Simulation summary

Within WC, BaSrCd2O2S2 [P3m1] is found to have a calculated bandgap of 1.8 eV.
Within AK13, Zn2Cd3SSe4 [Imm2, orthorhombic] (+1.5% equibiaxial strain in (001)) is found to have a calculated bandgap of 2.2 eV.
Within PBEsol, CaZnSiTe4 [I-4, tetragonal] is found to have an ε(0) of 13.
Ga2AlBP4 [P3m1, trigonal] ((10-10) in-plane biaxial strain of +3%, no out-of-plane cell relaxation) was studied in HSE06, where its calculated bandgap equals 1.2 eV.
K2ScBiTe4 [P2/m, monoclinic] was studied in r2SCAN, where its ε(0) equals 20.
Au5In [P-62m] was studied in LDA, where its ΔHf equals -0.1 eV atom⁻¹.
AuAgIn3Sn [Pmm2] was studied in r2SCAN+SOC, where its electronic density of states near the Fermi level (within about 0.2 eV) equals 0.347 states/eV per atom.
Ga2Al4N3As3 [Pmm2, orthorhombic] was studied in PBEsol, where its electronic density of states near the Fermi level (within about 0.4 eV) equals 0.075 states/eV per atom, its Hill shear modulus equals 55.99 GPa, its Young's modulus (Voigt–Reuss–Hill average) equals 144.2 GPa, its isotropic Poisson ratio (VRH) equals 0.288, its theoretical Vickers hardness (Hv, empirical model) equals 8.455 GPa and its longitudinal wave speed cL in a polycrystal equals 6.431 km s⁻¹.
AlInS2 [R-3m] was studied in MACE-MPA-0 (machine-learned potential), where its Hill shear modulus equals 15.39 GPa, its Young's modulus (Voigt–Reuss–Hill average) equals 42.02 GPa, its C11 equals 105.8 GPa, its C12 equals 41.65 GPa, its C13 equals 19.79 GPa and its C33 equals 96.14 GPa.
Within r2SCAN, Mg2SeTe [P4/mmm] is found to have a ΔHf of -1.2 eV atom⁻¹.
Zr2Ta2SiGe [Imma, orthorhombic] (+2% equibiaxial strain in (001)) was studied in PBEsol, where its lowest zone-center optical phonon frequency (negative if imaginary) equals 60.23 cm⁻¹.
WGe2 [I4/mmm] was studied in BEEF-vdW, where its V/N equals 15 Å³/atom.
Within r2SCAN, alpha-NbPd3 (-1.5% equibiaxial strain in (110)) is found to have a calculated bandgap of 0.0 eV.
Nb2SbAu9 [P-3m1, trigonal] was studied in MACE-MPA-0 (machine-learned potential) (remark: doubtful: it relaxed to a cell whose proportions differ from the given one's by over 8%), where its Hill shear modulus equals 15.89 GPa, its Young's modulus (Voigt–Reuss–Hill average) equals 45.83 GPa, its C11 equals 154.3 GPa, its C12 equals 121.5 GPa, its C13 equals 115.2 GPa and its C33 equals 169.0 GPa.
Cu2InGaSe4 [I-4, tetragonal] (uniaxial [110] strain of +2%) was studied in GAM, where its V/N equals 26 Å³/atom.
NiIr3 [Pm-3m, cubic] was studied in LDA, where its C44 equals 202.4 GPa, its maximum spin magnetic moment on a single atom equals 0.518 μ_B, its isotropic Poisson ratio (VRH) equals 0.294, its longitudinal wave speed cL in a polycrystal equals 5.401 km s⁻¹, its S-wave velocity of the polycrystalline material equals 2.915 km s⁻¹ and its θD from the mean sound velocity equals 409.9 K.
Within HSE06, InAl5Sb6 [P3m1, trigonal] (at the lattice parameters of InGa5Sb6) is found to have a calculated bandgap of 1.2 eV.
Zr2VCr [R-3m, rhombohedral] was studied in r2SCAN, where its magnetic moment per atom equals 0.5 μB/atom.
MgMo2Se4 [Fd-3m, cubic] was studied in PBEsol (remark: not the ground state), where its V/N equals 23 Å³/atom.
Within rSCAN, GaAlNP [P3m1, trigonal] is found to have a V/N of 15 Å³/atom.
Within r2SCAN+SOC, Ru2PdPtO8 [Immm] (remark: doubtful: the cell and its end members may not have kept one structure) is found to have an alloy formation enthalpy from the Cmmm parent compounds RuPdO4 and RuPtO4 of 6.062 meV/atom.
Within HSE06, CaZr2Pt2 [I4/mmm] is found to have a calculated bandgap of 0.0 eV.
MgCdPb2P4 [I-4, tetragonal] was studied in PBEsol, where its V/N equals 26 Å³/atom.
Within PBEsol, ordered Cs0.75Rb0.25Br [Cmmm, orthorhombic] is found to have a V/N of 45 Å³/atom.
Within PBEsol+DMFT, CdMnCr4Se8 [F-43m, cubic] is found to have a highest long-lived on-site d-electron moment in the paramagnetic (PM) phase of 4.759 μ_B and a largest instantaneous d-shell moment m_inst of 4.786 μ_B.
Within HSE06, Ag2InGaSe2Te2 [C2, monoclinic] (remark: without LO-TO splitting) is found to have a maximum zone-center phonon frequency (no LO-TO splitting) of 227 cm⁻¹.
Within HSE06, Zr2Nb2VN5 [P3m1] is found to have an electronic density of states near the Fermi level (within about 0.2 eV) of 0.279 states/eV per atom.
Sr4TiSnO8 [C2/m] was studied in PBEsol, where its ΔHf equals -2.8 eV atom⁻¹.
Ti2HgI2Br2 [C2/m, monoclinic] was studied in r2SCAN, where its calculated bandgap equals 0.3 eV.
Within HSE06, ordered CdSe0.25Te0.75 [Pm, monoclinic] is found to have a shortest Te nearest-neighbour distance of 2.814 Å and a maximum first-shell bond length around tellurium of 2.861 Å.
MgZrPdAg [F-43m, cubic] was studied in PBEsol (remark: without LO-TO splitting), where its maximum zone-center phonon frequency (no LO-TO splitting) equals 251 cm⁻¹.
SrN6 [Fddd, orthorhombic] was studied in PET-MAD-S 1.6 (machine-learned potential), where its ΔHf equals -0.3 eV atom⁻¹. Measurements on it find a formation enthalpy of 0.0105 eV/atom.